We ran vdW-DF-cx on MgAsP (No. 33) and found that its electron effective mass is 0.48 m_e.
We ran r2SCAN on a neutral Ge antisite on the Co site (Ge_{Co}) in TiMnCoGe (No. 216) (32-atom cell) (remark: doubtful) and found that its theoretical gap between filled and empty levels is 0.000 eV.
When the (112̄0) surface of Y₃ScC₂Se₂ (No. 156) (3.7 Å film) is calculated with HSE06, the surface energy is 1.0 J/m2.
When a (101̄0)-oriented film of TiTaAl (about 8 Å thick, with Ga for the outermost Al) is calculated with HSE06, the theoretical band gap is 0.0 eV.
When Na₃Sr₃As₂Sb (No. 189) is calculated with HSE06, the formation energy is -1.0 eV/atom.
When the (101) surface of Ba₂Ag₆As₅ (No. 139) (8.9 Å film) is calculated with r2SCAN, the surface energy is 0.7 J/m2.
When the (112̄0) surface of MgTi₃O₆ (No. 148) (10.3 Å film) is calculated with LDA, the electron affinity is 4.2 eV.
We ran PBEsol on Ir₅CuAl₄ (No. 123) and found that its volume is 13 Å³/atom.
We ran TASK on CsLiGeF₆ (No. 5) and found that its onset of strong absorption (10 per μm) is 9.753 eV, its reflectance at 589 nm is 2.081 %, its refractive index at 589 nm is 1.337, its extinction coefficient at 589 nm is 0.000, its refractive index at 193 nm is 1.387 and its extinction coefficient at 193 nm is 0.000.
We ran N12 on a Zr-on-Lu substitution (Zr_{Lu}) (site 2 of 3) in lutetium sesquitelluride (No. 148) (1 in 12) (remark: doubtful: it includes the strain energy of another functional's geometry) and found that its substitution energy is 1.4 eV.
When sodium lanthanum titanate (No. 31) is calculated with DD-RSH-CAM, the theoretical widest gap near the Fermi level is 4.679 eV and the theoretical gap between filled and empty levels is 4.679 eV.
When NbSn₂S₆ (No. 148) is calculated with HSE06+D3(BJ), the density of states within about 0.4 eV of the Fermi level is 0.207 states/eV per atom.
When a neutral vanadium antisite on the Cr site in Ti₂V₂CrC₅ (No. 160) (40-atom cell) is calculated with r2SCAN, the density of states within about 0.4 eV of the Fermi level is 0.380 states/eV per atom, the spin polarisation near the Fermi level is 9.87 %, the net spin moment of the cell is 6.068 μB and the largest spin moment on one atom is 1.947 μB.
When Ta₆NbWC₈ (No. 71) is calculated with r2SCAN, the density of states within about 0.4 eV of the Fermi level is 0.324 states/eV per atom.
When MnSn2O2Cl2 (C2/m) is calculated with LDA (remark: not the ground state), the largest spin moment on one atom is 4.324 μB.
We ran r2SCAN on the (0001) surface of MgFe₆Ge₄ (No. 166) (19.5 Å film) and found that its mean distance to the nearest neighbour is 2.521 Å, its distance between the film's outermost nuclei is 18.85 Å and its shortest distance between two atoms is 2.472 Å.